Computed values

Crystal, Symmetry, Functional, Remark, Formation energy referenced to the P4/nmm phases of ZrOTe and ZrOS [meV/atom]
orthorhombic Zr2O2TeS, Imma, MACE-MPA-0+D3(BJ) (machine-learned potential), doubtful: the cell and its end members may not have kept one structure, 70.77